First-principles data

Compound, Symmetry, System, Functional, Remark, Result
α-cristobalite SiO2(101) with 4.9 single silanols per nm², -, "band of the Si-O stretch of OH bonded to Si (mixed with the bend of OH bonded to Ge; motion of the slab's own bonds; 4 modes per cell) at the reacting site before the step Ge-O-H* + Hf(NMe2)4 → Ge-O-Hf(NMe2)3* + HNMe2 (earlier: GeCl4 binds at O-H and loses Cl as HCl, then H2O replaces the grafted group's Cl with OH, releasing HCl (three times)), 1.6 nm² cell", GGA-PBEsol, "not checked against measurements; rough, from few k-points", "I_IR per cell (in-plane, x + y) 470 km/mol"
monoclinic HfO2, P21/c, "Nb on Hf's site next to Si on Hf's site, net spin 1 μB at charge -2 and 2 μB at charge -3", r²SCAN, may be a broken-symmetry spin state; the pair isn't bound at some charges; the host also self-traps holes; such energies were too low in their lab check, vertical emission energy for radiative hole capture at charge state -3 3.59 eV
extra rhodium atom in sp² amorphous BN, -, "q = +1, mean over supercells", HSE06 on r²SCAN geometries, not checked against measurements; the glass is a bond-switching model; the guest binds to a flaw of the glass in some cells; a saddle is unconfirmed, diffusion barrier for 10 Å of travel starting at the global-minimum site 2.82 eV
V_Al defect in the interface region of Al2O3 on Al0.25Ga0.75N(0001), -, "4.1 Å into the Al0.25Ga0.75N from interface 2, the N face, (000-1), of Al0.25Ga0.75N against Al2O3, at a site bonded to 4 N, Fermi level at the VBM of Al0.25Ga0.75N, against fcc Al", r²SCAN, one site in one model; the defect moves or rebonds away from this site; not checked against measurements, formation energy for a defect charge of +3 8.56 eV; formation energy for a defect charge of +2 9.06 eV